## O$_{6}$SnSr$_{2}$Ti in Fm$\bar{3}$m, No. 225, at 4.5 GPa
vdW-DF-C09 results
V/N: 12.4 Å3/atom